First-principles data

- orthorhombic BiMg2O6P (No. 63): r2SCAN meta-GGA electronic dielectric constant 3.30, phonon contribution to the static permittivity 11.8, refractive index n 1.82, optical birefringence 0.135, sub-bandgap reflectance 0.084, electronic polarizability 12.8 Å³ per formula unit
- rhombohedral In2MgSe2S2 (No. 166): HSE06 hybrid DFT electronic dielectric constant 5.62, refractive index n 2.37, optical birefringence 0.026, sub-bandgap reflectance 0.165, electronic polarizability 25.9 Å³ per formula unit